First-principles data

formula & space group & case & method & remark & result \\
\hline
cubic O$_3$Y$_2$ & Ia-3, #206 & Y-site C, on the 24d site with 6 O neighbours at a mean 2.28 Å & G₀W₀@r2SCAN + r2SCAN relaxation energies & a charge may not be stable; the host's gap may be too narrow; not converged with the cell's size; not checked against measurements & transition level above valence band (-1/-2) 5.64 eV \\
Al$_7$N$_8$Sc & Cm, #8 & Sc-site Ni, an ordered alloy & DD-RSH-CAM & less sure for a partly filled d or f shell; this method missed its lab check & transition level above valence band (+1/0) 0.69 eV; transition level below conduction band (+1/0) 5.33 eV; transition level above valence band (0/-1) 2.56 eV; transition level below conduction band (0/-1) 3.45 eV \\
alpha-quartz GeO$_2$ & - & Ge-site Ru & DD-RSH-CAM & less sure for a partly filled d or f shell; the host's gap may be too wide & transition level above valence band (+2/+1) 2.79 eV; transition level below conduction band (+2/+1) 5.87 eV; transition level above valence band (+1/0) 4.02 eV; transition level below conduction band (+1/0) 4.64 eV; transition level above valence band (0/-1) 6.23 eV; transition level below conduction band (0/-1) 2.43 eV \\
zircon-type HfO$_4$Si & - & H at an interstitial site, net spin 0 μB at charge +1 and 1 μB at charge 0 & r2SCAN & one charge is never the lowest (negative U); this method missed its lab check & transition level above valence band (+1/0) 5.10 eV; transition level below conduction band (+1/0) 0.90 eV \\